PBEsol predicts that Cl substituting for Rh at the Σ3 (112)[1-10] symmetric tilt grain boundary in CsCl-type RhAl (one solute atom per 0.87 nm²) (remark: not checked against measurements) has a Rice-Wang change in the work of separation per solute atom (negative if embrittling) (solute at its most stable site on either fracture surface) of -4.36 eV.

r²SCAN+rVV10 predicts that the reaction In(OCH3)3* → In vacancy + In(OCH3)3(g) at a top In atom (originally bonded to 6 F) on InF₃(01-12) surface (cell area 1.17 nm²) (remark: not checked against measurements) has a desorption energy of the etch product of 5.46 eV.

LAK ΔSCF on r²SCAN geometries gives an O atom (of a hydroxyl; neighbours Zn at 1.94 Å (which has 4 O), In at 2.33 Å (4 O), In at 2.47 Å (7 O); H at 0.976 Å; 0.98 Å from the defect) at interstitial H (charge -1; as a hydroxyl; nearest metals Zn at 2.4 Å, Zn at 2.5 Å, In at 2.6 Å, In at 2.6 Å and In at 2.8 Å) in a-In-Zn-O (cation ratio In:Zn = 1:2) (remark: a learned potential made the glass; it may ionize in a larger cell; metals trap two of the electrons, and in HSE06 such forms are almost never as stable as charge +1; includes a lasting rearrangement of the glass; without the cell's charged background, about 0.2 eV higher per unit of positive charge) a core-level O 1s binding-energy shift (relative to its element's mean in the defect-free film) of 0.82 eV.

transition-state theory on PBEsol with r²SCAN+rVV10's prefactor predicts that a single Cu adatom at a B step (with a triangular microfacet), with Ge in every second site of its edge, of Cu(111) (remark: the same calculation in r2SCAN+rVV10 missed its lab check on barriers; the added element's arrangement is assumed) has a rate per path of descending the step by a hop (25 °C) of 110000 s⁻¹, a rate per path of descending the step by a hop (100 °C) of 3.3e+06 s⁻¹, a rate per path of descending the step by a hop (250 °C) of 1.5e+08 s⁻¹ and a rate per path of descending the step by a hop (400 °C) of 1.3e+09 s⁻¹.

DD-RSH-CAM gives a Ti interstitial defect in alpha-gallium oxide (remark: a lower state may be missing; a further charge may be stable; this method missed its lab check) a lowest stable charge of 0.00 e.

HSE06 ΔSCF on r²SCAN+rVV10 geometries predicts that an N atom (in C2H6N; bonded to 2 C, and to Ga of the surface) of reacted ZrCp(NMe2)3 (split into C9H17N2Zr (on O and Zn) and C2H6N (on Ga)) on clean a-InGaZnO₄ slab (adsorbate coverage of 0.86 per nm²) (remark: not checked against measurements; one small patch, and a learned potential made the glass; other products may be lower) has a core-level N 1s binding-energy shift (relative to N bonded to 2 C and Zr in gaseous ZrCp(NMe2)3) of 0.95 eV.

r²SCAN+rVV10 gives the etch step HF(g) → F (on 1 Ir) + H (on 1 O) (HF splitting its H-F bond, starting over Ir and O) on Ir(111), with a quarter layer of O in fcc hollows (2×2) (cell area 1.02 nm²) (remark: not checked against measurements) an adsorption energy before reaction (negative if bound) of -0.39 eV and a reaction energy (from the separated reactants to the product) of -0.51 eV.

r²SCAN+rVV10 gives wurtzite AlN with 33.3% La on the cation sublattice ((0001) film, 0% epitaxial strain, one Al₃₂La₁₆N₄₈ SQS supercell, single-domain state) (remark: not checked against measurements) a piezoelectric constant e33 of 1.15 C/m², a piezoelectric constant e31 of -0.80 C/m², a piezoelectric constant e15 of -0.81 C/m² and a piezoelectric constant e31,f of a clamped film of -1.29 C/m².

r²SCAN predicts that Nb on Si's site in diamond cubic Si in Fd-3m (remark: the spin is unsure) has a unpaired electrons (charge +1) of 0.0, a unpaired electrons (charge 0) of 1, a unpaired electrons (charge -1) of 2, a local moment on the Nb atom (charge 0, in its PAW sphere) of 0.69 μB and a local moment on the Nb atom (charge -1, in its PAW sphere) of 1.14 μB.

r²SCAN+rVV10 predicts that initially clean anatase TiO₂(101) after substitution of 3.4 O atoms per nm², each by 2 Br (cell area 1.16 nm²) has a mean Bader charge (added Br bonded to 2 Ti) of -0.52 e and a mean Br-Ti bond length (added Br bonded to 2 Ti) of 2.594 Å.

PBE0-D3(BJ)//ωB97X-D3(BJ) predicts that the gas-phase dissociative electron attachment e⁻ + AsCl2(OtBu) → AsCl(OtBu)⁻ + Cl (remark: not checked against measurements) has a thermochemical threshold energy at 0 K of 2.03 eV.

r²SCAN+rVV10 predicts that Zn-doped polar orthorhombic ZrO₂ (Pca2₁) with Zn on 3.12% of cation sites and charge-compensating vacancies on 1.56% of O sites (σ = 0, one Zr₃₁ZnO₆₃ SQS supercell, coherent polarization reversal with polar/spacer layer exchange) has a volume per cation site (at the transition state) of 34.04 Å³ and a computed band gap (at the transition state) of 4.14 eV.

DD-PBE0 on HSE06 geometries gives a Hf vacancy in hafnon (hafnium silicate) (charge -3, spin 1/2, about Cs symmetry, nucleus: O with 1 Si at 1.69 Å and 1 Hf at 2.35 Å, with the most spin) (remark: this charge is never the stable one) an isotropic ¹⁷O hyperfine coupling a of -40.3 MHz, an axial ¹⁷O hyperfine coupling b (A∥ = a + 2b) of -132 MHz, a quadrupole coupling eQVzz/h of ¹⁷O of -14.9 MHz and a net spin on the atom (in its Voronoi cell) of 0.893 electrons.

r²SCAN predicts that Rh in Fm-3m (under a constant hydrostatic tension of 2 GPa, in tension along [100], other stresses relaxed, stress and strain counted from the hydrostatic state) (remark: run without spin, though a magnetic state lies lower at the highest stress; past the first instability in r2SCAN) has a distance between the Rh-Rh neighbours that the load stretches most (at 27.5% tensile strain) of 3.019 Å, a distance between the Rh-Rh neighbours that the load stretches most (at 30% tensile strain) of 3.054 Å, a distance between the Rh-Rh neighbours that the load stretches most (at 32.5% tensile strain) of 3.089 Å and a distance between the Rh-Rh neighbours that the load stretches most (at 35% tensile strain) of 3.125 Å.

detailed balance with unit sticking on r²SCAN+rVV10//rev-vdW-DF2 gives adsorbed Al(CH₃)F₂ on Al/Ni-terminated NiAl(110) (remark: the same calculation in rev-vdW-DF2 missed its lab check on binding energies) a log10 of the desorption rate constant in s⁻¹ (200 °C) of -3.6, a log10 of the desorption rate constant in s⁻¹ (300 °C) of 0.1 and a log10 of the desorption rate constant in s⁻¹ (400 °C) of 2.6.

r²SCAN ΔSCF on r²SCAN+rVV10 geometries predicts that a C atom (in C4H10Ga; bonded to 2 H, C and Ga) of reacted GaEt3 (split into C4H10Ga (on Al and O) and C2H5 (on Al)) on bare α-Al₂O₃ (0001) substrate (adsorbate coverage of 0.73 per nm²) (remark: its lab check passed, but had no case like this; other products may be lower) has a core-level C 1s binding energy (from the vacuum level of the adsorbate-free surface, calibrated to one measured line) of 289.75 eV.

ωB97M-V/C-PCM//B3LYP-D4 gives the aqueous cleavage of the Sn-O bond of Sn(OH)3-OSn(OH)2CH3 (a cluster model of a tin-oxo resist) by HCl (3 further explicit waters, etchant at 1 mol/L, its parts already together, a path on which the metal first binds the new group) (remark: this method missed its lab check; the metal has fewer neighbors than in many solids, so may react far more easily than its film; the metal may hold too few waters; ωB97M-V's barriers on metals are below measured ones; forms with a further bridge, which can be much lower, were left out) a Gibbs energy barrier at 25 °C (largest rise from the reactants or any minimum reached first) of 30.0 kJ/mol and a log10 of the Eyring rate per bond in s⁻¹ (25 °C, 1 mol/L of preassociated etchant) of 7.5.

r²SCAN+rVV10 gives tetragonal (P42/nmc) ZrO2 with La on 6.25% of the cation sites, Ge on 3.12% of the cation sites and compensating vacancies on 1.56% of the O sites (stress-free, one quasi-random Zr29La2GeO63 cell) (remark: this method missed its lab check) a mean static permittivity (at fixed strain) of 36.7, a lowest principal static permittivity (at fixed strain) of 23.2, a middle principal static permittivity (at fixed strain) of 40.4 and a highest principal static permittivity (at fixed strain) of 46.3.

r²SCAN gives an O atom (bonded to 2 Ga and 1 Zn; to 1 In, 1 Ga and 1 Zn without the defect; 2.27 Å from the defect) at an O vacancy holding two H (charge +2; as one H on metal and a hydroxyl; the missing O was bonded to 1 In, 1 Ga and 2 Zn; nearest metals In at 1.8 Å, Zn at 2.0 Å, Zn at 2.2 Å, Ga at 2.4 Å and Zn at 3.6 Å) in a-InGaZnO (In:Ga:Zn = 2:1:1) (remark: such values missed their lab check; a learned potential made the glass) a quadrupole coupling C_Q of ¹⁷O of 3.92 MHz and a field-gradient asymmetry η of 0.27.

HSE06 gives an N vacancy in a stack of monoclinic HfO2(010) between TiN(001) electrodes with 7.5 more O per nm² (4.4 Å deep in the electrode from interface 1, site with 6 Ti nearest neighbours, areal density 9.4×10¹³ cm⁻²) (remark: one site in one model; only its sign was checked against measurements) a shift of the electron barrier (positive if the effective work function rises) of -0.02 eV.

r²SCAN+rVV10 gives a shorted capacitor of wurtzite AlN (0001) between Pd(111) electrodes (8 cation planes thick, fcc Pd strained to fit the film, abrupt single-domain model) (remark: not checked against measurements) an out-of-plane polarization in the film's middle as a share of the bulk's of 99 %.

PBE0-D3(BJ) gives the gas-phase reaction GeMe3Br → GeMe2Br + Me a Ge-C distance to the leaving ligand in the reactant of 1.940 Å, a total Wiberg-Mayer bond order to the leaving ligand of 0.91, a relaxed force constant of the bond that breaks of 265 N/m, a Bader charge on the leaving ligand in the reactant of -0.35 e and an electronic dissociation energy to unrelaxed fragments of 370 kJ/mol.

ωB97M-V//ωB97X-D3(BJ) predicts that the gas-phase dissociation InBr3(PMe3)⁻ → InBr2(PMe3) + Br⁻ (remark: not checked against measurements) has a dissociation energy at 0 K of 1.71 eV.

transition-state theory on r²SCAN+rVV10 gives the reaction O-[C8H11O2Si]* + MoO2Cl2 → O-MoOCl2(O[C8H11O2Si])* at a full inhibitor layer of trimethoxy(phenyl)silane (bound by SiPh(OMe)3 + H* → SiC8H11O2* + CH4O; 2.1 per nm²), less one molecule per cell, on amorphous SiO₂ with 4.1 OH/nm² (in-plane cell area 1.45 nm², pressure of the gas 10 Pa) (remark: not checked against measurements; one patch of a glass that a learned potential made; the product can fall back, so it assumes a further step that takes 1 s; the reference layer relaxed to a lower form; the slab has a lower form; with estimated vibrations) a log10 of the net rate per site in s⁻¹, ignoring competing reactions (250 °C) of -11.7, a log10 of the net rate per site in s⁻¹, ignoring competing reactions (400 °C) of -12.2 and a log10 of the net rate per site in s⁻¹, ignoring competing reactions (550 °C) of -12.5.

PW6B95-D3(BJ)//ωB97X-D3(BJ) predicts that the complex of RuCl₄ with atomic hydrogen that precedes the gas-phase abstraction yielding RuCl₃ and HCl (2S+1 = 2) (remark: not checked against measurements; a ground state's spin is unsure; spin-contaminated) has an enthalpy at 298 K relative to the separated reactants of -136.8 kJ/mol.

rev-vdW-DF2 gives dicobalt hexacarbonyl tert-butylacetylene adsorbed on bare TiN(100) (not dissociated, surface concentration 0.56E14 cm-2) (remark: the same calculation in r2SCAN+rVV10 missed its lab check; partly dissociated, with a bond stretched by over 18%) an adsorption energy (negative if bound) of -2.18 eV.

LAK on r²SCAN geometries predicts that a Zn atom (bonded to 3 O and 1 H; to 4 O without the defect; 1.90 Å from the defect) at an O vacancy holding one H (charge +1; as H on metal; the missing O was bonded to 4 Zn; nearest metals Zn at 1.8 Å, Zn at 1.9 Å, Zn at 1.9 Å, Zn at 2.7 Å and Ga at 3.8 Å) in a-Ga-Zn-O (cation ratio Ga:Zn = 1:5) (remark: such values missed their lab check; a learned potential made the glass) has a quadrupole coupling C_Q of ⁶⁷Zn of -23.1 MHz.

PBEsol + Boltzmann transport gives hafnium lead carbide MAX phase (remark: the same calculation in r2SCAN missed its lab check) an electron mean free path at 295 K, as ρλ over the phonon-limited resistivity (along a) of 8.71 nm, an electron mean free path at 295 K, as ρλ over the phonon-limited resistivity (along c) of 8.03 nm, a current-weighted electron mean free path at 295 K (along a) of 9.31 nm and a current-weighted electron mean free path at 295 K (along c) of 8.71 nm.

rev-vdW-DF2 gives SiH₃SiH₂* decomposition to SiH₃* + SiH₂* on an Si-terminated IrSi(011) slab with axes labelled so that b < a < c (remark: this method missed its lab check; an adsorbate has partly split; further bonds break past the saddle) an activation barrier from the adsorbed reactant of 0.67 eV.

PBEsol on HSE06 geometries predicts that the model's 83 O atoms bonded to two Si in the amorphous SiO2 in a stack of SiO2 on Si(001) (model 2) (remark: atoms' shifts narrowly missed their lab check; one small model of the interface) has a mean initial-state O 1s binding-energy shift (relative to the mean line inside the amorphous SiO2) of 0.05 eV, a lowest initial-state O 1s binding-energy shift (relative to the mean line inside the amorphous SiO2) of -0.28 eV and a highest initial-state O 1s binding-energy shift (relative to the mean line inside the amorphous SiO2) of 0.45 eV.

r²SCAN+rVV10 gives a short-circuited SrMoO₃/KNbO₃/SrMoO₃ (001) capacitor with a tetragonal P4mm film and MoO₂-terminated electrodes (17 cation planes thick, ending in KO, cubic perovskite SrMoO3 strained to fit the film, abrupt single-domain model, planes counted from the interface that the polarization points away from) (remark: not checked against measurements) an out-of-plane polar cation-anion offset in cation plane 7 of 0.08 Å, an out-of-plane polar cation-anion offset in cation plane 8 of 0.14 Å, an out-of-plane polar cation-anion offset in cation plane 9 of 0.08 Å, an out-of-plane polar cation-anion offset in cation plane 10 of 0.13 Å, an out-of-plane polar cation-anion offset in cation plane 11 of 0.08 Å and an out-of-plane polar cation-anion offset in cation plane 12 of 0.13 Å.

PBE0-D3(BJ)//ωB97X-D3(BJ) predicts that the gas-phase dissociative ionization e⁻ + TiCp2Me2 → TiCp2Me⁺ + CH3 + 2 e⁻ (remark: not checked against measurements) has a thermochemical threshold energy at 0 K of 7.89 eV.